DFT results

With r2SCAN, we obtain for B2PAs [P-4m2, #115] (under 8 GPa) (remark: without LO-TO splitting) a highest-frequency Γ mode without LO–TO splitting of 803 1/cm.

With MS1, we obtain for SrCa2LaNi [P4/mmm] an atomic volume of 36.9 Å^3/atom.